First-principles data

C22H16N2 in #2
functional: r2SCAN+rVV10
average QTAIM charge of H: 0.07 e

In0.4375Al0.5Ga0.0625As0.1875P0.0625Sb0.75/In0.25Al0.25Ga0.5P0.25Sb0.75 on GaSb(110)
functional: HSE06+SOC
conduction band offset (In0.25Al0.25Ga0.5P0.25Sb0.75 relative to In0.4375Al0.5Ga0.0625As0.1875P0.0625Sb0.75): -0.241 eV
computed bandgap of In0.4375Al0.5Ga0.0625As0.1875P0.0625Sb0.75: 1.036 eV

Fe3RhAl4 in P4/mmm
functional: r2SCAN
Fe 3d contribution to N(EF) in states per eV per Fe atom: 0.46
Rh 4d contribution to N(EF) in states per eV per Rh atom: 0.15
Al 3p contribution to N(EF) in states per eV per Al atom: 0.094

PdAu2Ge4 in #10
functional: r2SCAN
magnitude of e²qQ/h at the Au site: 135 MHz
position of the highest-frequency peak in the gold NQR spectrum: 75.7 MHz